Within DFT-PBEsol, a (10-10) slab of Br6 Li2 Rb1 Sb1 (space group R-3) (7.9 Å film) is found to have a surface energy of 0.18 J/m².
A (110) slab of Bi1 Ca1 (space group P4/mmm) (13.1 Å film) was studied in PET-MAD-S 1.6 (machine-learned potential), where its surface energy equals 0.49 J/m².
Within DFT-r2SCAN, a (100) slab of Ca1 N1 Rh1 Si1 (space group P4/nmm) (3.9 Å film) is found to have a surface energy of 1.39 J/m².
A (10-11) slab of Ni2 Pd2 Zn3 (space group R-3m) (7.0 Å film) was studied in TM (remark: doubtful: it includes the strain energy of another functional's geometry), where its surface energy equals 2.10 J/m².